DFT results

the gas-phase dissociative ionization e⁻ + SiMe2F(NHSiMe3) → SiMe2(NHSiMe3)⁺ + F + 2 e⁻ | ωB97M-V//ωB97X-D3(BJ) (remark: not checked against measurements) | 0 K thermochemical threshold energy: 12.29 eV
gas-phase dissociative electron attachment e⁻ + GeH2(iPr) → GeH(iPr) + H⁻ | CCSD(T)//ωB97X-D3(BJ) (remark: not checked against measurements) | 0 K thermochemical threshold energy: 1.69 eV
the gas-phase dissociative electron attachment e⁻ + IF2 → IF + F⁻ | r²SCAN-D4//ωB97X-D3(BJ) (remark: not checked against measurements) | 0 K thermochemical threshold energy: -0.89 eV
the gas-phase dissociative ionization e⁻ + HfH3(SH) → HfH2(SH)⁺ + H + 2 e⁻ | CCSD(T)//ωB97X-D3(BJ) (remark: not checked against measurements) | 0 K thermochemical threshold energy: 10.49 eV